Calculated properties

CrIrSi2 in Pm-3m; r2SCAN; density: 10.29 g cm⁻³; formation energy ΔEcp relative to the most competing phases: 284 meV per atom; atomization energy per atom: 5.24 eV per atom; density of states at the Fermi level: 0.23 per eV per atom
CoGa2VTe6 in #156; r²SCAN+rVV10; density: 6.35 g cm⁻³; formation energy ΔEcp relative to the most competing phases: 78 meV per atom; atomization energy per atom: 3.41 eV per atom; density of states at the Fermi level: 0.35 per eV per atom
SrSc2O2 in #129; r2SCAN; density: 3.45 g cm⁻³; formation energy ΔEcp relative to the most competing phases: 76 meV per atom; atomization energy per atom: 5.60 eV per atom; density of states at the Fermi level: 0.41 per eV per atom
NiNb2N4 in #71; r2SCAN; density: 4.96 g cm⁻³; formation energy ΔEcp relative to the most competing phases: 282 meV per atom; atomization energy per atom: 5.78 eV per atom
HfAl3Si in #57; r2SCAN; density: 5.66 g cm⁻³; formation energy ΔEcp relative to the most competing phases: 49 meV per atom; atomization energy per atom: 4.66 eV per atom; density of states at the Fermi level: 0.25 per eV per atom
Ca2Sc2O5 in P-3m1; r2SCAN; density: 3.76 g cm⁻³; formation energy ΔEcp relative to the most competing phases: 143 meV per atom; atomization energy per atom: 6.38 eV per atom
HgBeSe2 in #33; r²SCAN+rVV10; density: 6.91 g cm⁻³; formation energy ΔEcp relative to the most competing phases: 32 meV per atom; atomization energy per atom: 3.07 eV per atom
PbCu2O4 in #131; r2SCAN; density: 6.23 g cm⁻³; atomization energy per atom: 3.82 eV per atom; density of states at the Fermi level: 0.215 per eV per atom
Fe2NbSb in #225; r²SCAN+rVV10; density: 9.32 g cm⁻³; formation energy ΔEcp relative to the most competing phases: 248 meV per atom; atomization energy per atom: 4.81 eV per atom; density of states at the Fermi level: 0.49 per eV per atom
TiNi2Si2Bi in #6; r2SCAN; density: 7.16 g cm⁻³; formation energy ΔEcp relative to the most competing phases: 114 meV per atom; atomization energy per atom: 4.75 eV per atom; density of states at the Fermi level: 0.36 per eV per atom
NiGeWO6 in #60; r²SCAN+U; density: 7.46 g cm⁻³; formation energy ΔEcp relative to the most competing phases: 92 meV per atom
Co3ZrO5 in Pc; r²SCAN+U; density: 5.47 g cm⁻³; formation energy ΔEcp relative to the most competing phases: 27 meV per atom
Au5SbS4 in #2; r²SCAN+rVV10; density: 8.94 g cm⁻³; formation energy ΔEcp relative to the most competing phases: 49 meV per atom; atomization energy per atom: 3.49 eV per atom
NiTi2NbN5 in #8; r2SCAN; density: 5.51 g cm⁻³; formation energy ΔEcp relative to the most competing phases: 107 meV per atom; atomization energy per atom: 6.03 eV per atom
YIn3O6 in #206; r2SCAN; density: 6.47 g cm⁻³; formation energy ΔEcp relative to the most competing phases: 41 meV per atom; atomization energy per atom: 5.15 eV per atom
Be3N2 in #230; r2SCAN; density: 2.76 g cm⁻³; formation energy ΔEcp relative to the most competing phases: 756 meV per atom; atomization energy per atom: 4.66 eV per atom; vs expt.: Be3N2 (cubic, Ia-3): density = 2.71 g/cm³
TiO2 in #164; r²SCAN+rVV10; density: 3.84 g cm⁻³; atomization energy per atom: 6.74 eV per atom; vs expt.: TiO2 (rutile, P42/mnm): density = 4.24 g/cm³ (specific gravity of mineral), cohesive energy = 6.5805 eV per atom (0 K)
Li4Pm2TlAl in R-3m; r2SCAN; density: 5.60 g cm⁻³; formation energy ΔEcp relative to the most competing phases: 4 meV per atom; density of states at the Fermi level: 0.20 per eV per atom
VCr2As3 in #193; r2SCAN; density: 6.30 g cm⁻³; formation energy ΔEcp relative to the most competing phases: 19 meV per atom; atomization energy per atom: 3.85 eV per atom; density of states at the Fermi level: 0.47 per eV per atom
Ni5N in #87; r2SCAN; density: 8.54 g cm⁻³; formation energy ΔEcp relative to the most competing phases: 73 meV per atom; atomization energy per atom: 4.61 eV per atom; density of states at the Fermi level: 0.95 per eV per atom
GeSe2S in Pna21; r2SCAN; density: 3.99 g cm⁻³; formation energy ΔEcp relative to the most competing phases: 29 meV per atom; atomization energy per atom: 3.21 eV per atom
CrSiTeO7 in P-1; r²SCAN+rVV10; density: 4.28 g cm⁻³; formation energy ΔEcp relative to the most competing phases: 96 meV per atom; atomization energy per atom: 5.01 eV per atom
Ni2HfZrS6 in #156; r²SCAN+rVV10; density: 4.97 g cm⁻³; formation energy ΔEcp relative to the most competing phases: 77 meV per atom; atomization energy per atom: 5.30 eV per atom; density of states at the Fermi level: 0.29 per eV per atom
In2TiOBr4 in #99; r²SCAN+rVV10; density: 4.55 g cm⁻³; formation energy ΔEcp relative to the most competing phases: 67 meV per atom; atomization energy per atom: 3.74 eV per atom
SrLaCuRuO6 in #7; r²SCAN+U; density: 6.56 g cm⁻³; formation energy ΔEcp relative to the most competing phases: 0 meV per atom
AgInZrTe4 in #62; r²SCAN+rVV10; density: 6.43 g cm⁻³; formation energy ΔEcp relative to the most competing phases: 41 meV per atom; atomization energy per atom: 3.71 eV per atom
AgBO2 in I-4m2; r2SCAN; density: 6.40 g cm⁻³; formation energy ΔEcp relative to the most competing phases: 217 meV per atom; atomization energy per atom: 5.15 eV per atom
VWN3 in P63mc; r2SCAN; density: 8.46 g cm⁻³; formation energy ΔEcp relative to the most competing phases: 435 meV per atom; atomization energy per atom: 5.79 eV per atom; density of states at the Fermi level: 0.36 per eV per atom
NbSbSe4 in #2; r²SCAN+rVV10; density: 5.71 g cm⁻³; formation energy ΔEcp relative to the most competing phases: 43 meV per atom; atomization energy per atom: 3.99 eV per atom
AuCrSnTe5 in #65; r²SCAN+rVV10; density: 7.77 g cm⁻³; formation energy ΔEcp relative to the most competing phases: 171 meV per atom; atomization energy per atom: 3.03 eV per atom; density of states at the Fermi level: 0.45 per eV per atom
Ca3Sn in #221; r2SCAN; density: 3.18 g cm⁻³; atomization energy per atom: 2.90 eV per atom; density of states at the Fermi level: 0.086 per eV per atom
ZrWB3 in Cmcm; r2SCAN; density: 9.97 g cm⁻³; atomization energy per atom: 7.19 eV per atom; density of states at the Fermi level: 0.211 per eV per atom